Simulation summary

crystal, symmetry, system, theory, remark, result, experiment
cobalt nickel oxide (CoNi₅O₆), P-3m1, "+2.4% biaxial strain in the (0001) plane, other dimensions held", GGA-PBEsol, -, "density of states within about 0.4 eV of the Fermi level 0.333 states/eV per atom; spin polarisation near the Fermi level -59.36 %; largest spin moment on one atom 2.357 μB; energy relative to the unstrained cell 12.85 meV/atom; mean in-plane stress, positive in tension 10.27 GPa", -
Ga₂BP₃, Imm2, at 10 GPa, r2SCAN meta-GGA, -, longest distance from B to its first shell of neighbours 2.037 Å; change in volume -7.702 %, -
titanium ruthenium oxide (TiRuO₃), Cc, -, GGA-PBE, -, mean electron mass 1.55 electron masses, -
CdCl2, R-3m, +0.75% uniaxial strain along [1-100], PBE+D3(BJ), -, lattice constant c 17.42 Å; density 4.047 g/cm³; mean distance to the nearest neighbour 2.653 Å; shortest distance from Cd to its first shell of neighbours 2.653 Å; longest distance from Cd to its first shell of neighbours 2.664 Å; mean transverse strain -0.246 %, "unstrained CdCl2 (C19, R-3m): density = 4.047 g/cm³; unstrained CdCl2 (hexagonal, R-3m): a = 3.854, c = 17.46 Å"
MoW₃S₅Se₃, Cm, -, GGA-PBE, doubtful: it includes the strain energy of another functional's geometry, energy of formation -0.8 eV per atom, -
Ga₂AsSb, P-4m2, -, PET-OMat-S (machine-learned potential), -, volume 27 Å³ per atom, -
cobalt tin tungsten oxide (Co₂SnWO₇), Cm, -, PBE+U, -, largest spin moment on one atom 2.621 μB, -
ruthenium niobium oxide (RuNb₃O₈), Immm, on the lattice of HfNb3O8, GGA-PBE, -, density of states within about 0.4 eV of the Fermi level 0.350 states/eV per atom, -